r2SCAN meta-GGA gives Na2PbNpS4 (space group P2/m) an electron effective mass along [010] of 4.0 m_e.

r2SCAN+rVV10 gives C₆H₅Cl₃Se (space group P1̄) an electron effective mass of 1.30 m_e.